At the vdW-DF2 level, TiZrSnS₆ in Cm, no. 8 (remark: doubtful: the cell and its end members may not have kept one structure) shows a mixing enthalpy with respect to C2/m TiSn₂S₆ and C2/m TiZr₂S₆ of 6.256 meV per atom.